Calculated properties

## α-cristobalite SiO2(101) at a hydroxyl coverage of 4.9 nm⁻² (one OH per silanol Si), reaction O-AlH2(NMe3)* + H2O → O-AlH(OH)(NMe3)* + H2 (co-reactant's ligand exchange; following O-H* + AlH3(NMe3) → O-AlH2(NMe3)* + H2; the grafted Al is bonded to one O of the surface), periodic cell with a 1.63 nm² cross section
rev-vdW-DF2//r2SCAN+rVV10 results
remark: not checked against measurements
energy of adsorption of the unreacted species (exothermic taken as negative): -0.75 eV
reaction energy after byproduct desorption, relative to the separated reactants: -1.49 eV
energy change on going from infinitely separated reactants to surface-bound products, before any desorb: -1.57 eV
gaseous product desorption energy: 0.08 eV